Within r2SCAN+rVV10, VCsN2 (Fd-3m, #227) is found to have an atomic volume of 17.8 Å³/atom.

GaBa3SiH5 (R3m, #160) was studied in DFT (r2SCAN), where its calculated density equals 4.12 g/cm3, its energy relative to competing phases equals 33 meV atom⁻¹ and its cohesive energy equals 3.09 eV/atom.

Within DFT (r2SCAN), CoTaAs (Pnma, #62) is found to have a maximum local magnetic moment of 0.80 Bohr magnetons, a magnetisation μ0M of 0.22 T and an unsigned degree of spin polarisation at EF of 6 %.

MnKH2F6 (P-1, #2) was studied in r2SCAN+rVV10, where its E_form equals -2.48 eV/atom.

potassium tetrafluoroscandate (P4/mmm, #123) was studied in DFT (r2SCAN), where its E_form equals -3.81 eV/atom.

La3Zn3Ge2SbO14 (P321) was studied in hybrid DFT (HSE06), where its E_form equals -2.31 eV/atom.

VAg2LiO4 (Pmn2_1, #31) was studied in r2SCAN+rVV10, where its calculated density equals 5.43 g/cm3, its energy relative to competing phases equals 26 meV atom⁻¹ and its cohesive energy equals 4.72 eV/atom.

MgMnNiGa (F-43m) was studied in DFT (r2SCAN), where its magnetization M equals 1.04 μB per atom.

Within DFT (r2SCAN), Cu2BaO4 (Fmmm, #69) is found to have an atomic volume of 15.7 Å³/atom.

Within DFT (r2SCAN), NiCo7 (Im-3m, #229) is found to have an E_form of 0.01 eV/atom.

Experimentally, Ni4TmB (phase not stated) has a saturation moment per atom of 0.75 μB (1.5 K, at 9 T). Ni4TmB (P6/mmm, #191) was studied in DFT (PBE) (remark: 4f moments left out), where its magnetization M equals 0.00 μB per atom.

Within DFT (r2SCAN), CoNi3NaO5 (P2/m, #10) is found to have an atomic volume of 9.2 Å³/atom.

Within DFT (r2SCAN), CoLiBO3 (P-1, #2) is found to have an atomic volume of 9.7 Å³/atom.

Within r2SCAN+rVV10, KAsTeO6 (Imma, #74) is found to have a calculated density of 4.86 g/cm3 and a cohesive energy of 4.06 eV/atom.

Within DFT (r2SCAN), Pd4NiSrSb3 (Amm2, #38) (NM calculation) is found to have an atomic volume of 20.5 Å³/atom.

ZnLaSi (I4_1md, #109) was studied in DFT (r2SCAN), where its bulk modulus B0 equals 79 GPa.